Compound	Symmetry	Functional	Result
CuSiAsS	R3m, no. 160	HSE06 + spin-orbit coupling	undoped carriers of each sign (600 K) 5.3e+15 per cm³; undoped carriers of each sign (900 K) 2.6e+17 per cm³
Ga2In6PtO8	Fm-3m, no. 225	HSE06 + spin-orbit coupling	undoped carriers of each sign (900 K) 1.3e+16 per cm³